TM run on Sn2VMo2S10 (P-3m1) finished: magnetization M = 0.07 μ_B/atom
HSE run on FeCu3C6N6 (P-31m), on the lattice of FeAg3C6N6 finished: magnetization M = 0.06 μ_B/atom
AM05+SOC run on NbMnGa (I4mm) (remark: doubtful) finished: magnetization M = 0.03 μ_B/atom
DFT-LDA run on AgCoRhF6 (P312) finished: magnetization M = 0.33 μ_B/atom
r²SCAN run on NbNi8 (I4/mmm) finished: magnetization M = 0.25 μ_B/atom
SOGGA run on Pd2FeCo (Imm2), on the lattice of Mn2FeCo finished: magnetization M = 1.22 μ_B/atom
HSE run on cubic Mn3B7O13Br, spins up-up-down finished: magnetization M = 0.21 μ_B/atom
GGA-PBEsol run on Pd4FeNi4 (I4/mmm) finished: magnetization M = 0.78 μ_B/atom
HSE run on MoIrCo3Ni3 (P-4m2) finished: magnetization M = 1.34 μ_B/atom
mBEEF run on GdMnRuGe2 (I-4m2), +3% biaxial strain in the (001) plane finished: magnetization M = 0.88 μ_B/atom
r²SCAN run on VCo6Ge (P4/mmm), -1% biaxial strain in the (001) plane (remark: doubtful) finished: magnetization M = 0.83 μ_B/atom
GGA-PBEsol run on LiSmPd2P2 (P-3m1), +2.4% uniaxial strain along [1-100], other dimensions held finished: magnetization M = 0.92 μ_B/atom
MS-PBEl run on TiSn2VSe3S5 (Pm) finished: magnetization M = 0.11 μ_B/atom
r²SCAN run on HfCo3 (Pm-3m) finished: magnetization M = 0.69 μ_B/atom [measured: HfCo3 (C15, Fd-3m): saturation moment per atom = 0.09 μB]
r²SCAN run on PbFCl-type GdOCl, +3% uniaxial strain along [001], other dimensions held finished: magnetization M = 2.33 μ_B/atom
GGA-PBEsol run on MnFe14Si (Cmmm), +2.25% uniaxial strain along [100], other dimensions held finished: magnetization M = 1.87 μ_B/atom
DFT-LDA run on TiMnFePt (Pmmm), +2.4% uniaxial strain along [001] finished: magnetization M = 1.02 μ_B/atom
GGA-PBEsol run on GdCuO2 (R-3m) finished: magnetization M = 1.75 μ_B/atom
r2SCAN+rVV10 run on Mn4FeRu3Ni4Ga4 (P-43m), +1.5% uniaxial strain along [111], other dimensions held finished: magnetization M = 1.03 μ_B/atom
MS2 run on Y3MnAl3Ga2 (P-62m), on the lattice of Y3MnAl3Si2 finished: magnetization M = 0.31 μ_B/atom
r2SCAN+SOC run on FePt2Ni (P4/mmm), +2.25% shear strain between [110] and [001] finished: magnetization M = 1.27 μ_B/atom
optPBE-vdW run on Na2VS2F (C2/m), +1.12% shear strain between [010] and [100] finished: magnetization M = 0.00 μ_B/atom
BLYP run on MnZn2WO6 (P1), spins parallel finished: magnetization M = 0.50 μ_B/atom
HSE12s run on ReAu3Cu (C2/c), -3% biaxial strain in the (100) plane, other dimensions held finished: magnetization M = 0.51 μ_B/atom
WC run on KFeF6 (R-3) finished: magnetization M = 0.38 μ_B/atom
GGA-PBEsol run on CsCrTe2 (R3m) finished: magnetization M = 0.75 μ_B/atom
optPBE-vdW run on NiCo6Ag (P4/mmm), at 9 GPa finished: magnetization M = 1.29 μ_B/atom
r2SCAN-L run on HfMnCoPt (Pmmm), -0.5% biaxial strain in the (001) plane finished: magnetization M = 0.96 μ_B/atom
HSE run on VCrPt6 (P4/mmm), +1.5% biaxial strain in the (001) plane (remark: doubtful: the cells may be in different spin or electronic states, so their differences needn't come from the stated change) finished: magnetization M = 0.49 μ_B/atom
GGA-PBEsol run on VSnO4 (I41md), spins 90° spiral finished: magnetization M = 0.00 μ_B/atom
DFT-LDA run on NiAs-type CrS, on the lattice of NbS finished: magnetization M = 1.28 μ_B/atom
PBEsol+SOC run on MnIr8 (I4/mmm) finished: magnetization M = 0.15 μ_B/atom